DFT results

r²SCAN predicts that DyNiIn2 (space group Cmcm) has a ħω_p,a of 4.4 eV, an ω$_{p}$ (E ∥ b) of 3.6 eV and a plasma frequency ω$_{p}$ along c of 3.1 eV.

r²SCAN gives CuCo4AlSe8 (space group F-43m) (remark: without LO-TO splitting) a highest-frequency Γ mode without LO–TO splitting of 354 cm^-1.